We ran PBEsol on LiFeF6 (R-3, rhombohedral) and found that its bulk modulus is 9 GPa.
We ran HSE06 on Au2InBS4 (I-4) (on the lattice of Ag2InBS4) and found that its computed band gap is 1.04 eV.